{"compound": "BeCdHg₂Zn₄Se₄Te₄", "space_group": "Fmm2", "method": "GGA-PBEsol", "remark": "doubtful", "reciprocal of the direction-averaged inverse hole effective mass [m0]": 0.124}